Simulation summary

According to r²SCAN on HSE06 geometries, a H–H defect pair (H<sub>i</sub>–H<sub>i</sub>) in theta-alumina (charge +1, spin 1/2, about C1 symmetry, nucleus: O with 3 Al at 1.77 to 1.87 Å, 2.19 Å from the atom with the most spin) (remark: this charge is never the stable one; in a test radical the isotropic part was over 25% off the all-electron value) has an isotropic ¹⁷O hyperfine coupling a of -42.9 MHz and an axial ¹⁷O hyperfine coupling b (A∥ = a + 2b) of -8.15 MHz.

At the PBEsol on HSE06 geometries level, Y incorporated on the Zr sublattice in monoclinic zirconia (charge 0, spin 1/2, about C1 symmetry, nucleus: O with 3 Zr at 2.05 to 2.16 Å, 2.7 Å from the atom with the most spin) (remark: a lower, rearranged state exists) shows an isotropic ¹⁷O hyperfine coupling a of -2.40 MHz, an axial ¹⁷O hyperfine coupling b (A∥ = a + 2b) of -8.97 MHz, a quadrupole coupling eQVzz/h of ¹⁷O of 0.01 MHz and a net spin on the atom (in its Voronoi cell) of 0.057 electrons.

According to HSE, an O–Sn defect pair (O<sub>i</sub>–Sn<sub>Hf</sub>) in monoclinic hafnium oxide (charge -1, spin 1/2, about C1 symmetry, nucleus: O with 3 Hf at 2.04 to 2.10 Å, 4.45 Å from the atom with the most spin) (remark: this charge is never the stable one) has an isotropic ¹⁷O hyperfine coupling a of -4.88 MHz, an axial ¹⁷O hyperfine coupling b (A∥ = a + 2b) of -2.94 MHz, a quadrupole coupling eQVzz/h of ¹⁷O of -0.84 MHz, a field-gradient asymmetry η of 0.84, a net spin on the atom (in its Voronoi cell) of 0.016 electrons and a net s spin on the atom (in its PAW sphere) of 0.001 electrons.

According to DD-PBE0 on HSE06 geometries, a H–Sc defect pair (H<sub>i</sub>–Sc<sub>Hf</sub>) in HZO [Pc, No. 7] (polar orthorhombic phase, Hf and Zr in alternate (001) planes, charge -1, spin 1/2, about C1 symmetry, nucleus: O with 2 Hf at 2.11 to 2.27 Å and 2 Zr at 2.14 to 2.23 Å, 2.23 Å from the atom with the most spin) (remark: this charge is never the stable one) has an isotropic ¹⁷O hyperfine coupling a of -11.4 MHz, an axial ¹⁷O hyperfine coupling b (A∥ = a + 2b) of -5.86 MHz and a net spin on the atom (in its Voronoi cell) of 0.055 electrons.